Computed values

| compound | space group | system | theory | remark | result | measured |
|---|---|---|---|---|---|---|
| SrBiFeZrO₆ | R3 | - | optB88-vdW+U | not the ground state | magnetic moment 0.50 μ_B/atom | - |
| Pb₂FeTaO₆ | P4/mmm | - | PBEsol | not the ground state | R(589 nm) 23.98 %; refractive index at 589 nm 2.882; k at 589 nm 0.307; refractive index at 193 nm 2.013; k at 193 nm 1.982 | - |
| AuCd₂AlTe₄ | I4̄2m | - | MACE-MPA-0+D3(BJ) (machine-learned potential) | - | ΔHf -0.27 eV atom⁻¹ | - |
| NaCl | R3m | - | HSE06 | - | calculated minimum direct band gap 6.205 eV; reciprocal of the direction-averaged inverse hole effective mass 2.164 m_0 | NaCl (NaCl structure, Fm-3m): band gap = 8.6 eV |
| CrPt₄RhP | P4/mmm | - | PET-OMat-S (machine-learned potential) | - | ΔHf -0.30 eV atom⁻¹ | - |
| Pb₂Ti₂O₅ | P4/mmm | - | r2SCAN | - | bulk modulus B0 113 GPa | - |
| LaDyCu2Si2 | P-3m1 | - | HSE06 | - | calculated energy gap 0.00 eV | - |
| CsTiI₃ | P6₃/mmc | +1% biaxial strain in the (10-10) plane | LDA | - | near-Fermi-level density of states (DOS, window half-width ≈ 0.2 eV) 0.832 states/eV per atom; spin polarization around the Fermi energy 83.31 %; largest local spin magnetic moment μ_spin 1.179 μB | - |
| MgMoMn₂B₄ | Pmmm | - | SevenNet-l3i5 (machine-learned potential) | - | cell volume per atom 9.7 Å³/atom | - |
| AuSbS₂ | Pnma | at 3 GPa | r2SCAN | - | strong optical absorption onset E_onset at 10 μm⁻¹ 1.678 eV; R(589 nm) 47.24 %; refractive index at 589 nm 4.683; k at 589 nm 1.790; refractive index at 193 nm 1.787; k at 193 nm 1.883 | - |
| RuCuZn₂ | P4/mmm | - | r2SCAN | - | ΔHf -0.13 eV atom⁻¹ | - |
| HfSnS₄ | C2/m | +1.5% biaxial strain in the (100) plane | rev-vdW-DF2 | - | near-Fermi-level density of states (DOS, window half-width ≈ 0.2 eV) 0.114 states/eV per atom; total energy per atom referenced to zero strain 4.183 meV/atom; mean biaxial stress (tension positive) 1.978 GPa | - |
| O2IF | Cc | - | rev-vdW-DF2 | doubtful: two programs disagree under rev-vdW-DF2 | cell volume per atom 15.6 Å³/atom | - |
| SrCrS₂ | P4/nmm | on the lattice of BaCrS2 | PBEsol | - | mean nearest-neighbour (NN) spacing 2.526 Å; ⟨dNN⟩ (Sr site, 14-fold coordination) 3.515 Å | - |
| La₂Ni₄CoSi₃ | P4̄m2 | - | SevenNet-l3i5 (machine-learned potential) | - | bulk modulus B0 115 GPa | - |
| Ca2Ga2O5 | Ima2 | +1.2% uniaxial strain along [010] | PBEsol | - | calculated minimum direct band gap 2.238 eV | - |
| C₃Te₂ | Cmce | - | r²SCAN+D3(BJ) | - | calculated minimum direct band gap 0.658 eV | - |
| CaCuSbTe₃ | P2₁/m | - | MACE-MPA-0 (machine-learned potential) | doubtful: it relaxed to a cell whose proportions differ from the given one's by over 8% | min. optical phonon freq. at Γ (imag. as negative) 34.37 cm^-1 | - |
| CO₂-III | - | - | HSE06+D3 | - | me* 0.71 m_0 | - |
| monoclinic BaBiO₃ | C2/m | +4.5% uniaxial strain along [001], other dimensions held | PBEsol | - | total energy per atom referenced to zero strain 19.71 meV/atom; longitudinal stress in uniaxial tension (+) or compression (−) 8.446 GPa | - |
| Ti2Nb2MoNi | P4mm | +3% biaxial strain in the (110) plane | r2SCAN | - | relative change in the (110) interplanar spacing -3.882 % | - |
| PdGaBr₆ | P1̄ | - | PBEsol | - | near-Fermi-level density of states (DOS, window half-width ≈ 0.2 eV) 0.596 states/eV per atom | - |
| Ti₂SiGe | Pmmm | +4.5% shear strain between [001] and [100] | LDA | - | near-Fermi-level density of states (DOS, window half-width ≈ 0.2 eV) 0.584 states/eV per atom; mean Fermi speed 3.710 10⁵ m/s; total energy per atom referenced to zero strain 5.515 meV/atom; shearing stress (τ) 2.683 GPa | - |
| Pr₂Ru₂Al₂C | C2/m | - | PBEsol | - | magnetic moment 0.61 μ_B/atom | - |
| Ta₄V₅ | I4/mmm | - | r²SCAN+D3(BJ) | doubtful: it includes the strain energy of another functional's geometry | ΔHf 0.04 eV atom⁻¹ | - |
| Cu₂CdSiSe₂Te₂ | Fmm2 | -1.5% biaxial strain in the (100) plane | HSE06 | - | calculated energy gap 1.21 eV | - |
| oP10-FeB₄ | - | +3% uniaxial strain along [010], other dimensions held | MS2 | - | near-Fermi-level density of states (DOS, window half-width ≈ 0.2 eV) 0.291 states/eV per atom | - |
| Al₄Se₄TeS | Pmm2 | +3% biaxial strain in the (100) plane | r2SCAN | - | distance from aluminum to the furthest atom in its first coordination sphere 2.569 Å; relative change in the (100) interplanar spacing -0.896 % | - |
| Rh₆SnPb | C2/m | Cmmm order | HSE06 | - | calculated energy gap 0.00 eV | - |
| SeO₂ | Pmc2₁ | +1.5% biaxial strain in the (100) plane | r²SCAN+D4 | - | median photon energy of the optical transitions 7.489 eV | - |
| LaCdGa | P6₃/mmc | - | HSE06 | without LO-TO splitting | top zone-centre optical mode 178 cm^-1 | - |
| Pb2Bi2Te5 | P-3m1 | - | r²SCAN+rVV10 | - | calculated density 7.980 g/cm³; mean nearest-neighbour (NN) spacing 3.151 Å; cell parameter a 4.499 Å; lattice parameter c 34.92 Å; mean first-shell distance at the Te site 3.212 Å | Pb2Bi2Te5 (Pb2Bi2Se5 type, P-3m1): density = 8.1 g/cm³ (film, from lattice parameters, electron diffraction) |